- AlH(CH$_{3}$)/RuAl(100) (Al-terminated) with 3.1 Cp/nm² preadsorbed, A = 1.61 nm²: rev-vdW-DF2 shortest bond from adsorbate Al to surface Al 2.57 Å, shortest bond from adsorbate Al to surface Ru 2.61 Å, shortest bond from adsorbate C to surface Al 2.51 Å, shortest bond from adsorbate H to surface Al 1.75 Å, Al-C bond length within the adsorbate 2.06 Å, longest C-H bond length within the adsorbate 1.11 Å